Calculated properties

With r²SCAN, we obtain for monoclinic NH4AlBP2O8(OH) (space group P21/c) a heat of formation of -1.98 eV/atom. Calculations on triclinic Fe2GeO5 (space group P-1) with r²SCAN+U yield a density-of-states mass of conduction electrons of 5.4 m_0, an effective conduction band density of states (300 K) of 3.2e+20 per cm³, a gap to the next-higher conduction band in the same spin channel of 0.01 eV, an E_CBM(opposite spin) − E_CBM of 0.19 eV, a valence-band hole effective mass of 2.2 m_0 and a density-of-states mass m_d* for holes of 2.9 m_0.